DFT results

With r²SCAN, we obtain for V_O in a monoclinic-HfO2(010) stack between TiN(001) electrodes (9.5 angstrom from the electrode's outer atomic plane at interface no. 1, inside monoclinic HfO2, bonding partners 4 Hf, 9.4×10¹³ per square centimetre) (remark: one site in one model) a charge state of the defect when the electrode sets the Fermi level of 0.00 e, a Bader charge transfer from defect to electrode, in electrons gained by the electrode of 0.00 and a minimum Hf–Hf separation across the vacancy of 3.35 Å.